First-principles data

amorphous In-Zn oxide (In:Zn = 1:3), O atom (bonded to 4 Zn at 1.95 to 2.02 Å), defect-free, quenched sample 7; r2SCAN with semicore states (remark: such values missed their lab check; a learned potential made the glass); oxygen-17 quadrupolar coupling C_Q: -1.56 MHz